Simulation summary

Calculations on the reactant adduct in the vapor-phase protolysis step MoO2F2 + H2O2 → MoO2(OOH)F + HF (spin-zero state) with PW6B95-D3(BJ)//ωB97X-D3(BJ) (remark: not checked against measurements) yield a ΔH(298 K) relative to separated reactants of -42.2 kJ/mol.
With ωB97M-V//ωB97X-D3(BJ), we obtain for the exit-channel complex of the gas-phase Ta(CH3O)5 + Al(CH3)3 → Ta(CH3O)4(CH3) + Al(CH3O)(CH3)2 ligand exchange (spin-zero state) (remark: not checked against measurements) a ΔH(298 K) relative to separated reactants of -191.4 kJ/mol.
Calculations on the product complex of the gas-phase protolysis Co(EtCp)2 + CH3OH → Co(CH3O)(EtCp) + EtCpH (doublet; EtCpH: 1-ethylcyclopentadiene) with PBE0-D3(BJ)//ωB97X-D3(BJ) (remark: not checked against measurements) yield a ΔH(298 K) relative to separated reactants of 48.2 kJ/mol.
Calculations on an intermediate of the gas-phase ligand exchange MoHCl3 + AlH3 → MoH2Cl2 + AlH2Cl (triplet, with both the old and the new bonds) with r2SCAN-D4//ωB97X-D3(BJ) (remark: not checked against measurements) yield a ΔH(298 K) relative to separated reactants of -118.6 kJ/mol.
With PW6B95-D3(BJ)//ωB97X-D3(BJ), we obtain for the product complex of the gas-phase ligand exchange MoO2I2 + TiCl4 → MoO2ClI + TiCl3I (singlet) (remark: not checked against measurements) a ΔH(298 K) relative to separated reactants of -9.9 kJ/mol.
Calculations on the pre-reactive complex for Si(OCH3)3(CH2CH2CH3) + cyclo-(NHSiH2NHSiH2) → Si(OCH3)2(CH2CH2CH3)(NHSiH2NHSiH2OCH3) (gas phase) (singlet; second reactant: a molecular model of a silazane ring of two Si; surface modeled: silicon nitride) with ωB97M-V//ωB97X-D3(BJ) (remark: not checked against measurements; a structure keeps a stray imaginary mode) yield a ΔH(298 K) relative to separated reactants of -30.4 kJ/mol.
Calculations on the reactant complex of the gas-phase protolysis Mo((CH3)3CN)2Cl2 + CH3OH → Mo((CH3)3CN)2(CH3O)Cl + HCl (singlet) with ωB97M-V//ωB97X-D3(BJ) (remark: not checked against measurements) yield a ΔH(298 K) relative to separated reactants of -52.9 kJ/mol.
With ωB97M-V//ωB97X-D3(BJ), we obtain for the reactant complex of the gas-phase protolysis MoHCp(CO)3 + HCOOH → Mo(HCOO)Cp(CO)3 + H2 (spin-zero state) (remark: not checked against measurements) a ΔH(298 K) relative to separated reactants of -21.1 kJ/mol.